Calculated properties

Crystal & Symmetry & System & Method & Remark & Result \\
\hline
Co$_{2}$FeSi (110) surface & Fm$\bar{3}$m, #225 & Co$_{2}$FeSi termination above Co$_{2}$FeSi & DFT-r2SCAN & - & sphere-integrated magnetisation of the outermost cobalt atoms 1.48 μ_B; sphere-integrated magnetisation of the outermost iron atoms 3.16 μ_B \\
low quartz (SiO$_{2}$) & - & complex of a S-for-O substitution and a S-for-O substitution (SO–SO) & DFT-HSE06 & - & double donor level (2+/+) above E$_{v}$ 1.58 eV; double donor level (2+/+) below E$_{c}$ 6.21 eV; donor level (+/0) above E$_{v}$ 2.26 eV; donor level (+/0) below E$_{c}$ 5.52 eV \\
Ga$_{2}$GeO$_{5}$ & Cmcm, #63 & Mg-for-Ga substitution (MgGa) & r2SCAN with HSE06 band edges & further charges may be stable & E$_{ZPL}$ (electron capture, initial charge 0) 3.16 eV; Franck–Condon relaxation energy on electron trapping by the 0 charge state 1.43 eV; mean phonon energy ħω for electron capture at q = 0 56 meV; Huang–Rhys factor (lower bound) for electron capture in the 0 charge state 25.4; classical barrier for nonradiative electron capture in the 0 charge state 0.53 eV; PL band maximum ħω_max for radiative capture of a CBM electron in charge state 0 1.73 eV \\
C14 SrMg2 & P63/mmc & (10-11) surface, ending in half a plane of Mg over Mg and Sr & DFT-r2SCAN & - & average surface stress (f$_{xx}$ + f$_{yy}$)/2 (positive in tension) 0.3 N/m \\
(Ir$_{x}$Rh$_{1-x}$)$_{2}$P (x = 0.738) & Fm$\bar{3}$m, #225 & random alloy & DFT-r2SCAN & - & average Ir–P bond length 2.40 Å; average Rh–P bond length 2.40 Å \\
high-BaSi$_{2}$O$_{5}$ & - & K-for-Ba substitution (KBa), Wyckoff position 8f (0.16, 0.45, 0.44), at the chemical potential limit most favorable to the defect & r2SCAN with HSE06 band edges & further charges may be stable & defect formation energy ΔH$_{D}$,q (q = 0, E$_{F}$ = E$_{V}$) 1.50 eV; defect formation energy ΔH$_{D}$,q (q = -1, E$_{F}$ = E$_{V}$) 3.28 eV \\
AgAlTeS & Cc & (010) surface, ending in Ag over Te & r2SCAN+rVV10 & - & γ$_{surf}$ 0.49 J/m2 \\
Y$_{2}$Mo$_{4}$O$_{15}$ & P2$_{1}$/c, #14 & native O interstitial (O$_\text{i}$), under the most favorable growth conditions for the defect & r2SCAN with HSE06 band edges & - & defect formation energy E^f for a mid-gap Fermi level 2.17 eV \\
SrCuScSe3 & P21/m & La on Sr's site & DFT-HSE06 & - & donor level (+/0) above E$_{v}$ 1.27 eV; donor level (+/0) below E$_{c}$ 0.03 eV \\
Ca11Al14O32 & C2 & Si on Al's site, site 4c at 0.02 0.13 0.29 & r2SCAN with HSE06 band edges & - & donor level (+/0) above E$_{v}$ 4.70 eV; donor level (+/0) below E$_{c}$ 0.20 eV \\
Y4RhPd3 & Pmm2 & (010) surface, ending in Y2RhPd over Y2Pd2 & DFT-r2SCAN & - & work function Φ 3.41 eV \\
NaBa2OsO6 & Fm-3m & (111) surface, ending in half a plane of Na over Ba & DFT-r2SCAN & - & work function Φ 2.48 eV \\
monoclinic HfO2 & P21/c & interstitial H & DFT-r2SCAN & - & metastable donor level (+/0) above E$_{v}$ 4.51 eV; metastable acceptor level (0/-) above E$_{v}$ 1.98 eV \\
dolomite-type CaSn(BO$_{3}$)$_{2}$ & - & antisite Ca on the Sn sublattice (CaSn), under the most favorable growth conditions for the defect & r2SCAN with HSE06 band edges & further charges may be stable & defect formation energy E^f for a mid-gap Fermi level 1.81 eV \\
GaVO$_{4}$ & C2/m, #12 & native vanadium interstitial & DFT-HSE06 & - & donor level (+/0) above E$_{v}$ 2.41 eV; donor level (+/0) below E$_{c}$ 1.30 eV; acceptor level (0/-) above E$_{v}$ 2.65 eV; acceptor level (0/-) below E$_{c}$ 1.06 eV \\
Ag$_{2}$CuFeF$_{7}$ (11$\bar{1}$) surface & C2/c, #15 & F termination above F and F and, on the other side, 2 F termination above F & r2SCAN+U & - & average surface formation energy 0.60 J/m2; filled surface-state level above E$_{v}$ 0.26 eV; unoccupied surface-state depth (E$_{c}$ − E$_{ss}$) 0.17 eV; average tensile surface stress (τ$_{11}$ + τ$_{22}$)/2 1.0 N/m \\
Y$_{2}$SnSe$_{4}$ (20$\bar{1}$) surface & C2/m, #12 & Se termination above Y, from the bulk band edges & r2SCAN+rVV10 & - & E$_{vac}$ − E$_{CBM}$ 3.78 eV \\
CaV$_{2}$O$_{6}$ (010) surface & C2/m, #12 & CaV$_{2}$O$_{6}$ termination above CaV$_{2}$O$_{6}$ & DFT-r2SCAN & - & γ$_{surf}$ 0.66 J/m2 \\
AlN & - & B-for-N substitution (BN) & DFT-HSE06 & - & emission bandwidth at 300 K for hole capture by a center of charge -1 0.60 eV \\
ordered Ga$_{0.2}$Al$_{0.8}$P (010) surface & Imm2, #44 & AlP termination above AlP, AlP and AlP, from the bulk band edges & DFT-r2SCAN & - & E$_{vac}$ − E$_{CBM}$ 3.91 eV \\
alpha-NiMoO$_{4}$ (11$\bar{1}$) surface & C2/m, #12 & 2 O termination above O, from the bulk band edges & r2SCAN+U & - & E$_{vac}$ − E$_{VBM}$ 7.09 eV \\
H-type La$_{2}$Si$_{2}$O$_{7}$ & - & O vacancy (VO), Wyckoff site 2i, x = 0.06, y = 0.98, z = 0.15 & DD-RSH-CAM & further charges may be stable & double acceptor level (-/2-) above E$_{v}$ 7.64 eV; double acceptor level (-/2-) below E$_{c}$ 0.92 eV \\
GeS$_{2}$ (001) surface & I$\bar{4}$2d, #122 & half a layer of Ge termination above 2 S, from the bulk band edges & DFT-HSE06 & - & E$_{vac}$ − E$_{CBM}$ 3.55 eV \\
MgO & - & Ti-for-Mg substitution (TiMg) & DFT-HSE06 & shallow levels aren't counted & highest stable charge state 2 e; minimum stable defect charge q 0 e \\